Computed values

Formula & System & Functional & Result \\
\hline
substitutional Hf on one Al site 4.7 Å below the Al-terminated θ-CuAl2(001) surface & - & rev-vdW-DF2 & Hf height above the topmost atoms of the clean surface -4.69 Å; Δr(Hf) relative to the lattice site 0.36 Å; Hf–Cu nearest-neighbour distance 2.73 Å; Hf–Al nearest-neighbour distance 2.83 Å; net Bader charge of Hf 1.01 e; maximum relaxation distance of any host atom 0.47 Å \\
Hf substituting for one Co atom at a depth of 4.3 Å in Co/Si-terminated CoSi(100) & - & rev-vdW-DF2 & Hf height above the topmost atoms of the clean surface -4.25 Å; Δr(Hf) relative to the lattice site 0.09 Å; Hf–Si nearest-neighbour distance 2.54 Å; Hf–Co nearest-neighbour distance 2.58 Å; net Bader charge of Hf 1.26 e; maximum relaxation distance of any host atom 0.36 Å \\
Hf substituting for one Al atom at a depth of 2.1 Å in Al/Ni-terminated NiAl(110) & - & rev-vdW-DF2 & Hf height above the topmost atoms of the clean surface -2.01 Å; Δr(Hf) relative to the lattice site 0.11 Å; Hf–Ni nearest-neighbour distance 2.49 Å; Hf–Al nearest-neighbour distance 2.92 Å; net Bader charge of Hf 1.29 e; maximum relaxation distance of any host atom 0.18 Å \\
one hafnium atom incorporated on the silicon sublattice in the outermost plane of the silicon-terminated (011) face of PtSi & axis convention b < a < c & rev-vdW-DF2 & Hf height above the topmost atoms of the clean surface 0.27 Å; Δr(Hf) relative to the lattice site 0.28 Å; Hf–Pt nearest-neighbour distance 2.63 Å; Hf–Si nearest-neighbour distance 2.93 Å; net Bader charge of Hf 1.48 e; maximum relaxation distance of any host atom 0.06 Å \\
Hf_Si in NiSi(111) (Ni/Si-terminated, site depth 0.3 Å) & axis convention b < a < c & rev-vdW-DF2 & Hf height above the topmost atoms of the clean surface -0.10 Å; Δr(Hf) relative to the lattice site 0.72 Å; Hf–Ni nearest-neighbour distance 2.46 Å; Hf–Si nearest-neighbour distance 2.74 Å; net Bader charge of Hf 1.40 e; maximum relaxation distance of any host atom 0.26 Å \\
Hf in place of one Cu atom 2.5 Å below the Cu(110) surface & - & rev-vdW-DF2 & Hf height above the topmost atoms of the clean surface -2.35 Å; Δr(Hf) relative to the lattice site 0.12 Å; Hf–Cu nearest-neighbour distance 2.55 Å; net Bader charge of Hf 1.37 e; maximum relaxation distance of any host atom 0.20 Å \\
single Hf-for-Ti substitution 4.2 Å under the Al-terminated (110) face of γ-phase TiAl & reference cell for Miller indices: 4 atoms & rev-vdW-DF2 & Hf height above the topmost atoms of the clean surface -4.12 Å; Δr(Hf) relative to the lattice site 0.03 Å; Hf–Ti nearest-neighbour distance 2.84 Å; Hf–Al nearest-neighbour distance 2.87 Å; net Bader charge of Hf 0.33 e; maximum relaxation distance of any host atom 0.09 Å \\
single hafnium solute atom on a substitutional site 4.4 Å below the (111) surface of iridium & - & rev-vdW-DF2 & Hf height above the topmost atoms of the clean surface -4.37 Å; Δr(Hf) relative to the lattice site 0.03 Å; Hf–Ir nearest-neighbour distance 2.72 Å; net Bader charge of Hf 1.64 e; maximum relaxation distance of any host atom 0.08 Å \\